Calculated properties

crystal, system, method, remark, reaction barrier from the adsorbed state [eV], saddle-point energy relative to the isolated reactants [eV]
non-crystalline HfO2 with 6.7 surface OH groups per square nanometer, "reaction O-H* + benzaldehyde → O-(benzaldehyde·H)*, A = 1.19 nm² per cell", ωB97M-V//r²SCAN+rVV10, r2SCAN+rVV10 missed its lab check on barriers; one patch of a glass that a learned potential made, 1.22, -0.26